Formula & Space group & System & Theory & Frequency of the lowest Γ-point optical mode (negative values denote imaginary frequencies) [cm-1] \\
\hline
Au1 Ni1 Pd1 Sn2 & P3m1 & +1% (10-10) biaxial strain, out-of-plane dimension fixed & hybrid DFT (HSE06) & 54.58 \\
Sn1 Ti2 Zn1 & P4/mmm & - & DFT-PBEsol & 150.4 \\
Sc4Ga2N & I4/mmm & - & PET-MAD-S 1.6 (machine-learned potential) & 116.3 \\
dhcp palladium & P63/mmc & [11-20] axis strained uniaxially by -1.6% & HSE12s & 33.84 \\